DFT results

According to DFT (LDA), a neutral Y vacancy in CaY2Cu6 in P6/mmm (27-atom cell) has a N(E) within ~0.4 eV of EF of 0.543 states/eV per atom. At the DFT-HSE06 level, a neutral Ta vacancy (next to 4 Ta and 12 V) in TiTa3V8 in P3m1 (36-atom cell) shows a N(E) within ~0.4 eV of EF of 0.829 states/eV per atom. At the SCAN level, Co incorporated on the Pt sublattice in Al₅Pt in I4/mcm (site fraction 1/4) (remark: doubtful) shows a N(E) within ~0.4 eV of EF of 0.267 states/eV per atom. At the WC level, ordered Hf₀.₅Ti₀.₅Zn in Fm-3m shows a N(E) within ~0.4 eV of EF of 0.612 states/eV per atom. At the rev-vdW-DF2 level, a neutral H interstitial in BaAlP2O8 in P-3m1 (36-atom cell) shows a N(E) within ~0.4 eV of EF of 0.421 states/eV per atom. According to WC, Re incorporated on the Al sublattice in AlTa₂C MAX phase (site fraction 1/8) has a N(E) within ~0.4 eV of EF of 0.388 states/eV per atom. At the DFT-r2SCAN level, Ru incorporated on the Zr sublattice (site 1 of 4) in Zr₅Te₆ in P-3m1 (site fraction 1/15) shows a N(E) within ~0.4 eV of EF of 0.635 states/eV per atom. According to WC, Sn incorporated on the Mg sublattice (next to 1 Mg, 3 Ru and 12 Zn) in Zn₈RuMg₃ in P3m1 (site fraction 1/9) has a N(E) within ~0.4 eV of EF of 0.257 states/eV per atom. At the DFT-PBEsol level, a neutral Se-on-Pd antisite defect (site 2 of 3) in AgPd₃Se₆ in R3 (40-atom supercell) shows a N(E) within ~0.4 eV of EF of 0.475 states/eV per atom. At the DFT-PBEsol level, In₃CuPd₄ in P4/mmm shows a N(E) within ~0.4 eV of EF of 0.333 states/eV per atom. At the DFT-r2SCAN level, Ta incorporated on the Ti sublattice in TiS in P6₃/mmc (site fraction 1/18) shows a N(E) within ~0.4 eV of EF of 0.593 states/eV per atom. At the DFT-r2SCAN level, a neutral Mo vacancy in TaVMoC2 in R3m (35-atom cell) shows a N(E) within ~0.4 eV of EF of 0.506 states/eV per atom. At the DFT-HSE06 level, Cu₂Ag in C2/m shows a N(E) within ~0.4 eV of EF of 0.231 states/eV per atom. According to DFT-r2SCAN, Sn incorporated on the Pt sublattice in L12-ordered PtFe₃ (site fraction 1/8) has a N(E) within ~0.4 eV of EF of 0.823 states/eV per atom, a near-EF spin polarization of -69.84 % and a maximum local spin moment of 2.916 μB. At the HSE06+D3(BJ) level, Bi incorporated on the vanadium sublattice (next to 6 S) in VMoS₃Se in P3m1 (site fraction 1/6) shows a N(E) within ~0.4 eV of EF of 0.066 states/eV per atom, a near-EF spin polarization of 20.36 %, a total spin moment per cell of 4.938 μB and a maximum local spin moment of 1.071 μB. At the DFT (LDA) level, Ca3GeN in Pm-3m shows a N(E) within ~0.4 eV of EF of 0.678 states/eV per atom. At the WC level, Ga₄NP₂Sb in Pmm2 shows a N(E) within ~0.4 eV of EF of 0.151 states/eV per atom. According to vdW-DF3-opt2, a neutral interstitial H atom in La₈As₃PS₄ in R-3m (32-atom supercell) has a N(E) within ~0.4 eV of EF of 0.363 states/eV per atom. According to r2SCAN+SOC, Sb incorporated on the Zr sublattice (6-fold site) in hexagonal ZrO (16.7% Sb doping) has a N(E) within ~0.4 eV of EF of 0.275 states/eV per atom. At the mBEEF level, a neutral vacancy on the Sc sublattice in Rh₃ScB₄ in P6₃/m (32-atom supercell) shows a N(E) within ~0.4 eV of EF of 0.262 states/eV per atom. At the DFT (LDA) level, Ni₄Pt₃Fe₆Mn in P4mm shows a N(E) within ~0.4 eV of EF of 1.051 states/eV per atom, a near-EF spin polarization of -37.54 % and a maximum local spin moment of 3.202 μB. According to DFT-PBEsol, AuZr₄Ge in P4/mcc has a N(E) within ~0.4 eV of EF of 0.949 states/eV per atom. At the DFT-HSE06 level, Be incorporated on the Pt sublattice in L10 PtCo (site fraction 1/16) shows a N(E) within ~0.4 eV of EF of 0.361 states/eV per atom, a near-EF spin polarization of -43.27 %, a total spin moment per cell of 40.31 μB and a maximum local spin moment of 2.458 μB. At the r2SCAN+SOC level, a neutral vacancy on the Ag sublattice (4-fold site) in Ag₃As₂O₈ in P-1 (26-atom supercell) shows a N(E) within ~0.4 eV of EF of 0.266 states/eV per atom. At the r2SCAN+rVV10 level, Cr incorporated on the vanadium sublattice in V₂BaP₂ in I4/mmm (site fraction 1/10) shows a N(E) within ~0.4 eV of EF of 0.624 states/eV per atom. According to HSEsol, a neutral La-on-Pd antisite defect (site 2 of 3) in InZn₃Pd₄La₂ in P-4m2 (30-atom supercell) has a N(E) within ~0.4 eV of EF of 0.538 states/eV per atom. At the DFT-HSE06 level, a neutral Ru-on-Ir antisite defect in AlIrRuMo₅ in Pmm2 (32-atom supercell) shows a N(E) within ~0.4 eV of EF of 0.440 states/eV per atom. According to DFT-PBEsol, a neutral Nb-on-Co antisite (next to 6 Co, 2 Nb, 2 Ni and 2 Ta) in TaNbCo5Ni in P4/mmm (32-atom cell) has a N(E) within ~0.4 eV of EF of 0.925 states/eV per atom, a near-EF spin polarization of -3.41 %, a total spin moment per cell of 1.775 μB and a maximum local spin moment of 0.257 μB. At the SOGGA11 level, Hg incorporated on the Ga sublattice (next to 5 Ga, 1 Sn and 6 Ti) in SnGa₅Ti₄ in P4/m (site fraction 1/15) shows a N(E) within ~0.4 eV of EF of 0.570 states/eV per atom. At the DFT-r2SCAN level, AlPtCoTi in I-4m2 (remark: doubtful: the average over energy may be far from the value at the Fermi level itself, and can even change the other way) shows a N(E) within ~0.4 eV of EF of 0.521 states/eV per atom. According to DFT-HSE06, a neutral interstitial O atom in InCuNi₄ in F-43m (24-atom supercell) (remark: not the ground state; doubtful) has a N(E) within ~0.4 eV of EF of 0.536 states/eV per atom. According to DFT-HSE06, a neutral vacancy on the Y sublattice in AlNi₄Y in Cmmm (36-atom supercell) has a N(E) within ~0.4 eV of EF of 0.416 states/eV per atom.